First-principles data

r2SCAN predicts that Sc2GaTe (P21/m) has a net magnetic moment μ of 0.0 μ_B/atom.
r2SCAN gives rhombohedral AlCa2SbO6 (R-3, No. 148) a net magnetic moment μ of 0.0 μ_B/atom.
PBEsol predicts that orthorhombic ZrCoSi (zirconium cobalt silicide) (Pnma, No. 62) has a net magnetic moment μ of 0.0 μ_B/atom.
r2SCAN+rVV10 predicts that tetragonal HgAl2S4 (mercury aluminum sulfide) (I-42m, No. 121) has a net magnetic moment μ of 0.0 μ_B/atom.
r2SCAN predicts that tetragonal NiIr2Zn2Ge2 (nickel iridium zinc germanide) (P4/mmm, No. 123) has a net magnetic moment μ of 0.0 μ_B/atom.
r2SCAN gives tetragonal Co-Pd-Pt compound Co3PdPt2 (P4/mmm, No. 123) a net magnetic moment μ of 1.2 μ_B/atom.
r2SCAN gives Fe6CoPd3 (C2/m) a net magnetic moment μ of 2.0 μ_B/atom.
r2SCAN gives Ba3NTe (Imma) (remark: the magnetic order is undecided) a net magnetic moment μ of 0.2 μ_B/atom.
HSE06 gives monoclinic TaBr3Cl (C2/m, No. 12) a net magnetic moment μ of 0.0 μ_B/atom.
HSE06 predicts that tetragonal KInTe2 (potassium indium telluride) (I4/mcm, No. 140) has a net magnetic moment μ of 0.0 μ_B/atom.
r2SCAN gives tetragonal Ta-Ni-Os-Rh compound Ta2NiOs3Rh2 (P4mm, No. 99) a net magnetic moment μ of 0.0 μ_B/atom.
r2SCAN predicts that orthorhombic CoPtGe2 (cobalt platinum germanide) (Pmn21, No. 31) has a net magnetic moment μ of 0.0 μ_B/atom.
r2SCAN gives tetragonal Mn5Co8Ir2Si5 (manganese cobalt iridium silicide) (I4/m, No. 87) a net magnetic moment μ of 1.2 μ_B/atom.
r2SCAN+rVV10 predicts that hexagonal ordered AcAs0.5P0.5 (P63/mmc, No. 194) has a net magnetic moment μ of 0.0 μ_B/atom.
r2SCAN+U gives triclinic GaTiO3 (gallium titanium oxide) (P1, No. 1) a net magnetic moment μ of 0.0 μ_B/atom.
HSE06 predicts that monoclinic SnBaSi5N8 (Cm, No. 8) has a net magnetic moment μ of 0.0 μ_B/atom.